Simulation summary

r²SCAN gives CuCaAs (P63/mmc) a shear modulus (Hill average) of 48.91 GPa, a Young's modulus (Hill average) of 119.1 GPa, an elastic constant C11 of 177.2 GPa, an elastic constant C12 of 48.36 GPa, an elastic constant C13 of 31.60 GPa and an elastic constant C33 of 92.50 GPa.